Within ωB97M-V//ωB97X-D3(BJ), the gas-phase dissociation ZrCl2(OMe)⁻ → ZrCl2 + OCH3⁻ (remark: not checked against measurements) is found to have an energy change on dissociation at 0 K of 4.72 eV.
Within ωB97M-V//ωB97X-D3(BJ), the gas-phase dissociation RhCp(CO)(OH2)⁻ (in loosely held pieces) → RhCp(CO)⁻ + H2O (remark: not checked against measurements) is found to have an energy change on dissociation at 0 K of 0.46 eV.
removal of one neutral bromine atom from SbOBr⁺ in vacuum to leave SbO⁺ was studied in ωB97M-V//ωB97X-D3(BJ) (remark: not checked against measurements), where its energy change on dissociation at 0 K equals 1.17 eV.
the breakup of free ZrCl₄(PH₃)⁺ into the PH₃⁺ fragment ion and its neutral partner ZrCl₄ was studied in ωB97M-V//ωB97X-D3(BJ) (remark: not checked against measurements), where its energy change on dissociation at 0 K equals 0.53 eV.